DFT results

When Ti3Co4Ag (C2/m) is calculated with HSE06 hybrid DFT, the electronic DOS in a window of about ±0.4 eV centered on the Fermi energy is 0.469 states/eV per atom. We ran DFT (PBEsol) on Co3Ga3Ge (R-3m) and found that its electronic DOS in a window of about ±0.4 eV centered on the Fermi energy is 0.607 states/eV per atom, its spin polarisation near the Fermi level is -7.21 % and its largest single-site spin moment (m_max) is 0.354 μ_B. When neutral H_i in intermetallic Ni4CuIn (#216) (supercell of 24 atoms) is calculated with HSE06 hybrid DFT (remark: not the ground state; doubtful), the electronic DOS in a window of about ±0.4 eV centered on the Fermi energy is 0.584 states/eV per atom. When neutral Vac_Sb (next to 4 Ag and 2 Sn) in AgSn4Sb5 (silver tin antimonide) (#139) (supercell of 50 atoms) is calculated with DFT (PBEsol), the electronic DOS in a window of about ±0.4 eV centered on the Fermi energy is 0.487 states/eV per atom. When NbW3CN3 (#187) is calculated with DFT (PBEsol), the electronic DOS in a window of about ±0.4 eV centered on the Fermi energy is 0.346 states/eV per atom. When Pb substituting for Ag in Ba2SrAg6 (P6/mmm) (8.33% Pb) is calculated with DFT (PBEsol), the electronic DOS in a window of about ±0.4 eV centered on the Fermi energy is 0.491 states/eV per atom. We ran r²SCAN+SOC on Sb substituting for Sn (site 3 of 3) in AuCuSn2 (P-1) (1 in 12) and found that its electronic DOS in a window of about ±0.4 eV centered on the Fermi energy is 0.357 states/eV per atom. We ran DFT-LDA on Co_Pt (site 4 of 4) in intermetallic ScFe2Pt9 (#123) (11.1% Co doping) (remark: not the ground state) and found that its electronic DOS in a window of about ±0.4 eV centered on the Fermi energy is 0.915 states/eV per atom, its spin polarisation near the Fermi level is -25.14 %, its total spin magnetic moment of the cell is 9.312 μ_B and its largest single-site spin moment (m_max) is 3.018 μ_B. When Rh substituting for Ti in rock-salt TiN (Fm-3m) (1 in 16) is calculated with DFT (PBEsol), the electronic DOS in a window of about ±0.4 eV centered on the Fermi energy is 0.463 states/eV per atom. We ran HSE06 hybrid DFT on neutral Co_Mo in intermetallic MoCo2Al (#225) (supercell of 32 atoms) and found that its electronic DOS in a window of about ±0.4 eV centered on the Fermi energy is 0.272 states/eV per atom, its spin polarisation near the Fermi level is 70.89 %, its total spin magnetic moment of the cell is 22.98 μ_B and its largest single-site spin moment (m_max) is 2.038 μ_B. We ran GFN1-xTB (tight binding) on SnGe6Si (#8) and found that its electronic DOS in a window of about ±0.4 eV centered on the Fermi energy is 0.080 states/eV per atom. When a neutral Pt-on-Mg antisite (10-fold site) in Mg4YPt5 (P4/mmm) (40-atom cell) is calculated with r²SCAN+SOC, the electronic DOS in a window of about ±0.4 eV centered on the Fermi energy is 0.334 states/eV per atom. When intermetallic Zr4FeCo (#97) is calculated with HSE06 hybrid DFT, the electronic DOS in a window of about ±0.4 eV centered on the Fermi energy is 0.651 states/eV per atom. When Cu_Pt (site 2 of 4) in intermetallic Hf2Pt9Zn (#123) (sublattice concentration 1/18) is calculated with DFT (PBEsol), the electronic DOS in a window of about ±0.4 eV centered on the Fermi energy is 0.420 states/eV per atom. We ran HSE06 hybrid DFT on intermetallic Ag7Cu2In3 (#6) and found that its electronic DOS in a window of about ±0.4 eV centered on the Fermi energy is 0.248 states/eV per atom. We ran HSE06 hybrid DFT on Pd3CuSe6 (R3) and found that its electronic DOS in a window of about ±0.4 eV centered on the Fermi energy is 0.309 states/eV per atom.